## Ag2GeTe2Se (space group Cmc2_1, No. 36), (100) surface, terminated by Te over Ag, from the bulk band edges
r2SCAN+rVV10 results
electron affinity: 4.81 eV

## C9H9ClCuN5 (space group P-1, No. 2), (100) surface, terminated by H (out of CNH) over C (out of CH), 2 H (out of C2H3), C2H (out of C2H3), H (out of CH), C, CN (out of CNH) and N, from the bulk band edges
r2SCAN+rVV10 results
electron affinity: 2.31 eV

## YGaF6 (space group Fm-3m), (110) surface, ending in 2 F over YGaF2, from the bulk band edges
HSE06 results
electron affinity: 2.81 eV

## CuGaTeSe (space group Cc, No. 9), (110) surface, terminated by Cu over Te, from the bulk band edges
HSE06 results
electron affinity: 3.79 eV

## scandium titanium oxide Sc2Ti2O7 (space group C2/m, No. 12), (010) surface, terminated by Sc over 2 O, from the bulk band edges
r2SCAN results
electron affinity: 2.84 eV

## NaH3Se2O6 (space group P2_1/c, No. 14), (001) surface, terminated by O over HSe, from the bulk band edges
HSE06 results
electron affinity: 1.40 eV

## SrZnAsF (space group P4/nmm, No. 129), (101) surface, terminated by As over ZnF, from the bulk band edges
HSE06 results
electron affinity: 3.18 eV

## monoclinic KGdW2O8, (11-2) surface, terminated by 2 O over O, from the bulk band edges
r2SCAN results
electron affinity: 3.88 eV

## NaCl-type CsH, (110) surface, terminated by a half layer of CsH over CsH, from the bulk band edges
r2SCAN+rVV10 results
electron affinity: 0.85 eV

## ordered Ba0.75Sr0.25F2 (space group I4/mmm, No. 139), (112) surface, terminated by F over 3 F, from the bulk band edges
r2SCAN results
electron affinity: 0.60 eV

## PuBr3-type DyCl3, (010) surface, terminated by Cl over 2 Cl, from the bulk band edges
r2SCAN+rVV10 results
remark: 4f levels left out
electron affinity: 3.89 eV

## CrVO4-III, (010) surface, terminated by a half layer of Cr over 2 O, from the bulk band edges
HSE06 results
electron affinity: 5.22 eV

## barium indium selenide BaIn2Se4 (space group Fddd, No. 70), (010) surface, terminated by Se over 2 Ba, from the bulk band edges
r2SCAN+rVV10 results
electron affinity: 2.89 eV

## columbite CoNb2O6, (110) surface, terminated by O over O and CoNb, from the bulk band edges
r2SCAN+U results
electron affinity: 3.72 eV

## C8H10Cl2MnN4O2 (space group C2/c), (010) surface, ending in 2 Cl over 4 H (out of C2H4N2), 2 H, 2 O (out of MnC2H2O2), MnC2H2 (out of MnC2H2O2), C2N2 (out of C2H4N2) and 2 C, from the bulk band edges
HSE06 results
electron affinity: 4.15 eV

## strontium bismuth oxide SrBiO3 (space group P2_1/c, No. 14), (10-1) surface, terminated by O over O and O, from the bulk band edges
HSE06 results
electron affinity: 3.56 eV

## MnGe(BO3)2 (space group R-3), (0001) surface, ending in half a plane of Mn over BO3, from the bulk band edges
r2SCAN+U results
electron affinity: 0.77 eV

## ordered AgAlSe0.5S1.5 (space group C2, No. 5), (20-1) surface, terminated by Ag over S, from the bulk band edges
HSE06 results
electron affinity: 3.53 eV

## SrBi2Ta2O9 (space group Cmc21), (100) surface, ending in O over Bi, from the bulk band edges
r2SCAN+rVV10 results
electron affinity: 2.50 eV
experiment: SrBi2Ta2O9 (Cmc21): electron affinity = 3.4 eV (film, XPS)

## ordered Mg0.25Cd0.75Te (space group P-43m, No. 215), (210) surface, terminated by Cd (out of MgCd) over a half layer of Te, a half layer of Cd and 2 Te, from the bulk band edges
r2SCAN+rVV10 results
electron affinity: 3.85 eV

## silver iron fluoride Ag3FeF8 (space group P1, No. 1), (100) surface, terminated by Ag over F, from the bulk band edges
r2SCAN results
electron affinity: 6.91 eV

## AuRhS2 (space group R-3m), (01-15) surface, ending in half a plane of Au over S, from the bulk band edges
r2SCAN results
electron affinity: 4.81 eV

## Na3Mn2SbO6 (space group C2/m, No. 12), (10-1) surface, terminated by O over Na3Mn2SbO4, from the bulk band edges
r2SCAN+U results
electron affinity: 2.19 eV

## silver bismuth chromium oxide AgBiCr4O14 (space group I4, No. 79), (100) surface, terminated by O over O, a half layer of O and Cr, from the bulk band edges
r2SCAN results
electron affinity: 6.33 eV

## Sr2Cu2ZnO2S2 (space group I4/mmm), (101) surface, ending in S over Cu, from the bulk band edges
HSE06 results
electron affinity: 2.27 eV

## Ag2CuFeF7 (space group C2/c), (001) surface, ending in half a plane of F over F and F, from the bulk band edges
r2SCAN+U results
electron affinity: 5.49 eV

## Lu2Cu(SO4)2(TeO3)2 (space group P-1, No. 2), (01-1) surface, terminated by O over O, a half layer of S, O, O and Lu, from the bulk band edges
r2SCAN results
electron affinity: 7.05 eV

## rubidium platinum uranium sulfide Rb2Pt3US6 (space group Fmmm, No. 69), (010) surface, terminated by a half layer of Rb over Rb, from the bulk band edges
r2SCAN results
electron affinity: 2.43 eV

## CrVO4-type InPO4 (space group Cmcm), (010) surface, ending in half a plane of In over 2 O, from the bulk band edges
r2SCAN results
electron affinity: 5.63 eV

## Na2UF6 (space group P-3), (11-20) surface, ending in half a plane of F over half a plane of F and F, from the bulk band edges
r2SCAN+U results
electron affinity: 4.26 eV

## MnZr(BO3)2 (space group R-3, No. 148), (01-12) surface, terminated by a half layer of O over a half layer of B2O2, a half layer of O and MnZr, from the bulk band edges
r2SCAN+U results
electron affinity: 3.19 eV

## zirconium niobium oxide ZrNb3O6 (space group R-3, No. 148), (21-34) surface, terminated by Zr0.5Nb0.5O2 (out of ZrNb3O6) over Zr0.5Nb2.5O4 (out of ZrNb3O6) and ZrNb3O6, from the bulk band edges
r2SCAN results
electron affinity: 2.28 eV